DFT results

- amorphous Ga-Zn oxide (Ga:Zn = 1:2), O atom (bonded to 1 Ga and 2 Zn; 1.52 Å from the defect) at interstitial H (charge +1; as a hydroxyl; nearest metals Ga at 2.2 Å, Ga at 2.4 Å, Zn at 2.5 Å, Zn at 2.7 Å and Zn at 2.9 Å): r2SCAN (remark: such values missed their lab check; a learned potential made the glass) ¹⁷O quadrupolar coupling constant C_Q -3.86 MHz, electric field gradient asymmetry parameter 0.24
- In-Zn-O in the amorphous phase (In:Zn at. ratio 2:1), O atom (bonded to 1 In and 3 Zn; 3.94 Å from the defect) at interstitial H (charge +1; as a hydroxyl; nearest metals Zn at 2.4 Å, Zn at 2.6 Å, In at 2.7 Å, In at 2.9 Å and In at 2.9 Å): LAK on r2SCAN geometries (remark: such values missed their lab check; a learned potential made the glass) ¹⁷O quadrupolar coupling constant C_Q 1.24 MHz
- In-Ga-O in the amorphous phase (In:Ga at. ratio 2:1), O atom (bonded to 3 In and 1 Ga; to 2 In and 1 Ga without the defect; 3.09 Å from the defect) at an O vacancy holding one H (charge +1; as H on metal; the missing O was bonded to 1 In and 2 Ga; nearest metals In at 1.6 Å, Ga at 1.9 Å, Ga at 3.2 Å, In at 3.2 Å and Ga at 3.3 Å): r2SCAN (remark: such values missed their lab check; a learned potential made the glass; includes a lasting rearrangement of the glass) ¹⁷O quadrupolar coupling constant C_Q 2.61 MHz, electric field gradient asymmetry parameter 0.73
- amorphous oxide with a metal composition of In:Ga:Zn = 2:3:1, O atom (bonded to 1 In and 2 Ga; 3.79 Å from the defect) at interstitial H (charge +1; as a hydroxyl; nearest metals Ga at 2.3 Å, Ga at 2.5 Å, Ga at 2.5 Å, Ga at 2.9 Å and Zn at 3.0 Å): r2SCAN (remark: such values missed their lab check; a learned potential made the glass; includes a lasting rearrangement of the glass) ¹⁷O quadrupolar coupling constant C_Q 4.85 MHz, electric field gradient asymmetry parameter 0.31
- amorphous oxide with a metal composition of In:Ga:Zn = 2:1:3, O atom (bonded to 2 In and 2 Zn; 3.49 Å from the defect) at an O vacancy holding one H (charge -1; as H on metal; the missing O was bonded to 1 In and 3 Zn; nearest metals In at 1.6 Å, Zn at 2.0 Å, Zn at 2.0 Å, Zn at 2.2 Å and Zn at 3.1 Å): r2SCAN (remark: such values missed their lab check; a learned potential made the glass; it may ionize in a larger cell; metals trap two of the electrons, and in HSE06 such forms are almost never as stable as charge +1) ¹⁷O quadrupolar coupling constant C_Q 4.18 MHz, electric field gradient asymmetry parameter 0.53
- amorphous In-Zn oxide (In:Zn = 1:2), O atom (bonded to 1 In and 2 Zn; 2.64 Å from the defect) at an O vacancy with two H 4.3 Å away (charge 0; as two H on metals; the missing O was bonded to 4 In; the metals nearest to the vacant site are In at 2.2 Å, In at 2.7 Å, In at 2.7 Å, In at 2.9 Å and Zn at 3.0 Å): HSE06 on r2SCAN geometries (remark: such values missed their lab check; a learned potential made the glass; includes a lasting rearrangement of the glass) ¹⁷O quadrupolar coupling constant C_Q 4.30 MHz
- Ga-Zn-O in the amorphous phase (Ga:Zn at. ratio 1:5), O atom (bonded to 2 Ga and 2 Zn; to 2 Ga and 1 Zn without the defect; 2.25 Å from the defect) at an O vacancy holding two H (charge 0; as two H on metals; the missing O was bonded to 1 Ga and 3 Zn; nearest metals Zn at 1.6 Å, Ga at 2.0 Å, Zn at 2.2 Å, Zn at 2.3 Å and Ga at 3.3 Å): LAK on r2SCAN geometries (remark: such values missed their lab check; a learned potential made the glass) ¹⁷O quadrupolar coupling constant C_Q -4.45 MHz
- amorphous In-Ga-Zn oxide (In:Ga:Zn = 3:2:1), O atom (bonded to 3 In; to 2 In and 1 Ga without the defect; 2.27 Å from the defect) at an O vacancy (charge 0; the missing O was bonded to 2 In and 2 Ga; nearest metals Ga at 1.7 Å, Ga at 1.8 Å, In at 2.0 Å, In at 2.4 Å and In at 3.5 Å): LAK on r2SCAN geometries (remark: such values missed their lab check; a learned potential made the glass; includes a lasting rearrangement of the glass) ¹⁷O quadrupolar coupling constant C_Q 5.13 MHz
- amorphous In-Ga oxide (In:Ga = 1:2), O atom (bonded to 2 In and 1 Ga; 3.49 Å from the defect) at an O vacancy holding one H (charge +1; as H on metal; the missing O was bonded to 1 In and 2 Ga; nearest metals Ga at 1.9 Å, In at 2.3 Å, Ga at 2.5 Å, Ga at 2.8 Å and Ga at 3.5 Å): LAK on r2SCAN geometries (remark: such values missed their lab check; a learned potential made the glass) ¹⁷O quadrupolar coupling constant C_Q 4.61 MHz
- amorphous form of Ga2O3, O atom (bonded to 3 Ga at 1.82 to 2.00 Å) (the higher in coupling of 2 such), defect-free quenched configuration #7: r2SCAN (remark: such values missed their lab check; a learned potential made the glass) ¹⁷O quadrupolar coupling constant C_Q 6.61 MHz, electric field gradient asymmetry parameter 0.21
- amorphous In-Zn oxide (In:Zn = 1:5), O atom (bonded to 1 In and 3 Zn; 2.40 Å from the defect) at an O vacancy (charge +2; the missing O was bonded to 1 In and 2 Zn; nearest metals In at 2.1 Å, Zn at 2.3 Å, Zn at 2.4 Å, Zn at 3.1 Å and Zn at 3.1 Å): r2SCAN (remark: such values missed their lab check; a learned potential made the glass) ¹⁷O quadrupolar coupling constant C_Q -3.05 MHz, electric field gradient asymmetry parameter 0.55
- amorphous oxide with a metal composition of In:Ga:Zn = 1:4:1, O atom (bonded to 3 Ga; 2.91 Å from the defect) at an O vacancy with one H 2.5 Å away (charge +1; as H on metal; the missing O was bonded to 3 Ga; the metals nearest to the vacant site are Ga at 1.8 Å, Ga at 2.2 Å, Ga at 2.3 Å, Zn at 2.8 Å and Ga at 3.1 Å): r2SCAN (remark: such values missed their lab check; a learned potential made the glass) ¹⁷O quadrupolar coupling constant C_Q 5.33 MHz, electric field gradient asymmetry parameter 0.07
- amorphous Ga-Zn oxide (Ga:Zn = 5:1), O atom (bonded to 3 Ga at 1.80 to 2.13 Å), defect-free, quenched sample 8: HSE06 on r2SCAN geometries (remark: such values missed their lab check; a learned potential made the glass) ¹⁷O quadrupolar coupling constant C_Q 5.59 MHz
- In-Zn-O in the amorphous phase (In:Zn at. ratio 5:1), O atom (bonded to 2 In and 2 Zn at 2.00 to 2.26 Å), defect-free quenched configuration #4: r2SCAN (remark: such values missed their lab check; a learned potential made the glass) ¹⁷O quadrupolar coupling constant C_Q -1.77 MHz, electric field gradient asymmetry parameter 0.30
- In-Zn-O in the amorphous phase (In:Zn at. ratio 1:3), O atom (neighbours Zn at 1.88 Å (which has 4 O), Zn at 1.91 Å (3 O), Zn at 1.97 Å (4 O); 2.32 Å from the defect) at an O vacancy with one H 3.4 Å away (charge -1; as H on metal; the missing O was bonded to 4 Zn; the metals nearest to the vacant site are In at 1.8 Å, Zn at 1.9 Å, Zn at 1.9 Å, Zn at 2.7 Å and Zn at 3.1 Å): LAK on r2SCAN geometries (remark: such values missed their lab check; a learned potential made the glass; it may ionize in a larger cell; metals trap two of the electrons, and in HSE06 such forms are almost never as stable as charge +1; the sign means little, as η is near 1) ¹⁷O quadrupolar coupling constant C_Q 4.83 MHz, electric field gradient asymmetry parameter 0.90
- amorphous oxide with a metal composition of In:Ga:Zn = 10:1:1, O atom (bonded to 3 In and 1 Ga; 2.72 Å from the defect) at an O vacancy holding one H (charge +1; as H on metal; the missing O was bonded to 3 In and 1 Ga; nearest metals Ga at 1.8 Å, In at 2.2 Å, In at 2.5 Å, In at 2.8 Å and In at 3.6 Å): HSE06 on r2SCAN geometries (remark: such values missed their lab check; a learned potential made the glass; the structure isn't a minimum in HSE06) ¹⁷O quadrupolar coupling constant C_Q -2.74 MHz
- amorphous oxide with a metal composition of In:Ga:Zn = 1:2:1, O atom (bonded to 2 Ga and 1 Zn; 3.72 Å from the defect) at interstitial H (charge -1; as a hydroxyl; nearest metals Ga at 2.4 Å, Ga at 2.4 Å, In at 2.8 Å, Ga at 2.9 Å and Ga at 3.0 Å): HSE06 on r2SCAN geometries (remark: such values missed their lab check; a learned potential made the glass; it may ionize in a larger cell; metals trap two of the electrons, and in HSE06 such forms are almost never as stable as charge +1; includes a lasting rearrangement of the glass) ¹⁷O quadrupolar coupling constant C_Q 5.98 MHz
- In-Ga-O in the amorphous phase (In:Ga at. ratio 1:5), O atom (bonded to 3 Ga; 2.96 Å from the defect) at an O vacancy with one H 4.1 Å away (charge +1; as H on metal; the missing O was bonded to 3 Ga; the metals nearest to the vacant site are Ga at 2.2 Å, Ga at 2.6 Å, Ga at 2.9 Å, Ga at 3.1 Å and Ga at 3.1 Å): LAK on r2SCAN geometries (remark: such values missed their lab check; a learned potential made the glass) ¹⁷O quadrupolar coupling constant C_Q 4.63 MHz
- Ga-Zn-O in the amorphous phase (Ga:Zn at. ratio 2:1), O atom (bonded to 3 Ga; 3.64 Å from the defect) at interstitial H (charge +1; as a hydroxyl; nearest metals Zn at 2.3 Å, Ga at 2.4 Å, Zn at 2.5 Å, Ga at 2.7 Å and Ga at 3.2 Å): r2SCAN (remark: such values missed their lab check; a learned potential made the glass; includes a lasting rearrangement of the glass) ¹⁷O quadrupolar coupling constant C_Q 5.20 MHz, electric field gradient asymmetry parameter 0.60
- amorphous form of In2O3, O atom (bonded to 3 In at 2.03 to 2.09 Å), defect-free quenched configuration #6: HSE06 on r2SCAN geometries (remark: such values missed their lab check; a learned potential made the glass) ¹⁷O quadrupolar coupling constant C_Q 5.35 MHz
- amorphous oxide with a metal composition of In:Ga:Zn = 1:3:6, O atom (bonded to 1 In and 2 Zn; 2.84 Å from the defect) at an O vacancy holding one H (charge -1; as H on metal; the missing O was bonded to 4 Zn; nearest metals Zn at 1.6 Å, Zn at 1.8 Å, Zn at 1.8 Å, Zn at 2.3 Å and Zn at 3.1 Å): HSE06 on r2SCAN geometries (remark: such values missed their lab check; a learned potential made the glass; metals trap two of the electrons, and in HSE06 such forms are almost never as stable as charge +1) ¹⁷O quadrupolar coupling constant C_Q 5.31 MHz
- amorphous In-Ga-Zn oxide (In:Ga:Zn = 1:3:2), O atom (bonded to 1 In, 1 Ga and 2 Zn; 2.97 Å from the defect) at interstitial H (charge +1; as a hydroxyl; nearest metals Zn at 2.3 Å, In at 2.6 Å, Ga at 2.8 Å, Zn at 2.9 Å and Ga at 2.9 Å): LAK on r2SCAN geometries (remark: such values missed their lab check; a learned potential made the glass; includes a lasting rearrangement of the glass) ¹⁷O quadrupolar coupling constant C_Q 2.97 MHz
- In-Zn-O in the amorphous phase (In:Zn at. ratio 1:1), O atom (bonded to 1 In and 3 Zn; 2.96 Å from the defect) at an O vacancy holding one H (charge -1; as H on metal; the missing O was bonded to 1 In and 2 Zn; nearest metals Zn at 1.7 Å, Zn at 1.9 Å, In at 2.1 Å, Zn at 3.3 Å and Zn at 3.5 Å): LAK on r2SCAN geometries (remark: such values missed their lab check; a learned potential made the glass; it may ionize in a larger cell; metals trap two of the electrons, and in HSE06 such forms are almost never as stable as charge +1) ¹⁷O quadrupolar coupling constant C_Q -2.09 MHz
- amorphous form of InGaZnO4, O atom (bonded to 1 In, 1 Ga and 1 Zn; 3.82 Å from the defect) at an O vacancy holding one H (charge -1; as H on metal; the missing O was bonded to 3 In and 1 Zn; nearest metals In at 2.1 Å, In at 2.1 Å, In at 2.4 Å, Zn at 2.4 Å and Zn at 3.0 Å): LAK on r2SCAN geometries (remark: such values missed their lab check; a learned potential made the glass; it may ionize in a larger cell; metals trap two of the electrons, and in HSE06 such forms are almost never as stable as charge +1) ¹⁷O quadrupolar coupling constant C_Q -3.50 MHz